Within r2SCAN, an H atom (of a hydroxyl; nearest O at 0.974 and 2.00 Å; its O has Ga at 1.90 Å (which has 4 O), Zn at 2.00 Å (4 O)) at interstitial H (charge -1; as a hydroxyl; nearest metals Ga at 2.4 Å, Zn at 2.7 Å, Ga at 2.8 Å, Zn at 2.8 Å and Zn at 3.0 Å) in amorphous In-Ga-Zn oxide (In:Ga:Zn = 3:1:1) (remark: such values missed their lab check, which had only other elements; a learned potential made the glass; it may ionize in a larger cell; metals trap two of the electrons, and in HSE06 such forms are almost never as stable as charge +1; includes a lasting rearrangement of the glass) is found to have an electric quadrupole coupling constant C_Q of the ²H nucleus of 0.270 MHz and a quadrupolar asymmetry of 0.05.
An H atom (of a hydroxyl; nearest O at 0.987 and 1.80 Å; its O has Zn at 1.96 Å (which has 5 O), In at 2.14 Å (5 O)) at interstitial H (charge -1; as a hydroxyl; nearest metals Zn at 2.3 Å, In at 2.6 Å, Zn at 2.9 Å, In at 2.9 Å and Ga at 2.9 Å) in amorphous InGaZnO4 of low density (5.53 g/cm³) was studied in LAK on r²SCAN geometries (remark: such values missed their lab check, which had only other elements; a learned potential made the glass; metals trap two of the electrons, and in HSE06 such forms are almost never as stable as charge +1), where its electric quadrupole coupling constant C_Q of the ²H nucleus equals 0.227 MHz and its quadrupolar asymmetry equals 0.03.
An H atom (of a hydroxyl; nearest O at 0.973 and 2.07 Å; its O has In at 2.13 Å (which has 5 O), In at 2.16 Å (6 O)) at interstitial H (charge +1; as a hydroxyl; nearest metals In at 2.6 Å, In at 2.7 Å, Ga at 2.9 Å, In at 3.0 Å and Ga at 3.1 Å) in non-crystalline In–Ga–Zn oxide with [In]:[Ga]:[Zn] = 3:1:2 was studied in r2SCAN (remark: such values missed their lab check, which had only other elements; a learned potential made the glass), where its electric quadrupole coupling constant C_Q of the ²H nucleus equals 0.272 MHz and its quadrupolar asymmetry equals 0.04.
Within LAK on r²SCAN geometries, an H atom (neighbours In at 1.81 Å (which has 4 O), In at 1.97 Å (4 O); nearest O at 2.69 and 2.74 Å) at an O vacancy holding one H (charge -1; as H on metal; the missing O was bonded to 3 In; nearest metals In at 1.6 Å, In at 2.1 Å, Ga at 3.1 Å, In at 3.5 Å and In at 3.6 Å) in amorphous InGaO_x (In/Ga = 1/1) (remark: such values missed their lab check, which had only other elements; a learned potential made the glass; it may ionize in a larger cell; metals trap two of the electrons, and in HSE06 such forms are almost never as stable as charge +1) is found to have an electric quadrupole coupling constant C_Q of the ²H nucleus of 0.067 MHz and a quadrupolar asymmetry of 0.16.
An H atom (neighbours Zn at 1.77 Å (which has 4 O), Zn at 1.90 Å (4 O), In at 2.10 Å (5 O); nearest O at 2.50 and 2.54 Å) at interstitial H (charge -1; as H on metal; nearest metals Zn at 1.8 Å, Zn at 1.9 Å, In at 2.1 Å, Zn at 2.9 Å and Zn at 3.0 Å) in amorphous InZnO_x (In/Zn = 1/3) was studied in LAK on r²SCAN geometries (remark: such values missed their lab check, which had only other elements; a learned potential made the glass; usually not the lowest form at this charge; the sign means little, as η is near 1), where its electric quadrupole coupling constant C_Q of the ²H nucleus equals 0.032 MHz and its quadrupolar asymmetry equals 0.93.
An H atom (neighbours Ga at 1.61 Å (which has 3 O), Zn at 1.84 Å (4 O), Zn at 2.18 Å (4 O); nearest O at 2.39 and 2.49 Å) at an O vacancy holding one H (charge -1; as H on metal; the missing O was bonded to 1 Ga and 2 Zn; nearest metals Zn at 1.6 Å, Zn at 1.9 Å, Ga at 2.0 Å, Zn at 2.9 Å and Ga at 3.3 Å) in non-crystalline In–Ga–Zn oxide with [In]:[Ga]:[Zn] = 1:1:2 was studied in r2SCAN (remark: such values missed their lab check, which had only other elements; a learned potential made the glass; it may ionize in a larger cell; metals trap two of the electrons, and in HSE06 such forms are almost never as stable as charge +1), where its electric quadrupole coupling constant C_Q of the ²H nucleus equals 0.065 MHz and its quadrupolar asymmetry equals 0.40.
An H atom (neighbours Ga at 1.62 Å (which has 3 O), Zn at 1.88 Å (3 O); nearest O at 2.71 and 2.88 Å) at an O vacancy holding one H (charge -1; as H on metal; the missing O was bonded to 1 In, 1 Ga and 1 Zn; nearest metals Ga at 1.8 Å, Zn at 2.1 Å, In at 2.7 Å, In at 3.0 Å and Zn at 3.0 Å) in non-crystalline In–Ga–Zn oxide with [In]:[Ga]:[Zn] = 5:1:6 was studied in LAK on r²SCAN geometries (remark: such values missed their lab check, which had only other elements; a learned potential made the glass; it may ionize in a larger cell; metals trap two of the electrons, and in HSE06 such forms are almost never as stable as charge +1; includes a lasting rearrangement of the glass), where its electric quadrupole coupling constant C_Q of the ²H nucleus equals 0.069 MHz and its quadrupolar asymmetry equals 0.28.
An H atom (neighbours Ga at 1.66 Å (which has 3 O), Zn at 1.72 Å (3 O); nearest O at 2.72 and 2.77 Å) at an O vacancy holding one H (charge +1; as H on metal; the missing O was bonded to 1 In, 1 Ga and 1 Zn; nearest metals Ga at 1.6 Å, Zn at 2.0 Å, In at 2.4 Å, Zn at 3.5 Å and Zn at 3.7 Å) in non-crystalline In–Ga–Zn oxide with [In]:[Ga]:[Zn] = 2:1:2 was studied in HSE06 on r²SCAN geometries (remark: such values missed their lab check, which had only other elements; a learned potential made the glass), where its electric quadrupole coupling constant C_Q of the ²H nucleus equals 0.070 MHz and its quadrupolar asymmetry equals 0.32.
Within r2SCAN, an H atom (neighbours In at 1.80 Å (which has 5 O); nearest O at 2.54 and 2.76 Å) at interstitial H (charge -1; as H on metal; nearest metals In at 1.8 Å, Zn at 2.3 Å, In at 2.8 Å, Zn at 3.0 Å and Zn at 3.1 Å) in non-crystalline In–Ga–Zn oxide with [In]:[Ga]:[Zn] = 4:2:3 (remark: such values missed their lab check, which had only other elements; a learned potential made the glass; usually not the lowest form at this charge) is found to have an electric quadrupole coupling constant C_Q of the ²H nucleus of 0.046 MHz and a quadrupolar asymmetry of 0.05.
An H atom (neighbours Ga at 1.57 Å (which has 4 O); nearest O at 2.60 and 2.63 Å) at an O vacancy holding one H (charge -1; as H on metal; the missing O was bonded to 3 Ga; nearest metals Ga at 1.7 Å, Ga at 1.9 Å, Ga at 2.2 Å, Ga at 2.7 Å and Ga at 3.2 Å) in a-Ga2O3 was studied in HSE06 on r²SCAN geometries (remark: such values missed their lab check, which had only other elements; a learned potential made the glass; metals trap two of the electrons, and in HSE06 such forms are almost never as stable as charge +1), where its electric quadrupole coupling constant C_Q of the ²H nucleus equals 0.078 MHz and its quadrupolar asymmetry equals 0.12.